Calculated properties

A nearest-neighbor Si_In–Zn_In pair in bixbyite indium(III) oxide (charge +1, spin 1/2, on the In site with 6 O at a mean 2.19 Å and the In site with 6 O at a mean 2.19 Å, about C1 symmetry, nucleus: In with 6 O at 2.12 to 2.33 Å, 2.12 Å from the atom with the most spin) was studied in DD-PBE0 on HSE06 geometries (remark: a lower, rearranged state exists; the isotropic part lacks core polarization), where its indium-115 isotropic HFC constant equals -137 MHz and its anisotropic ¹¹⁵In hyperfine interaction constant b (A∥ = a + 2b) equals -4.47 MHz.